Simulation summary

At the PBEsol+SOC level, PtZn2 (space group P-3m1) (on the lattice of PtAu2) (remark: without LO-TO splitting) shows a highest-frequency Γ mode without LO–TO splitting of 131 cm^-1.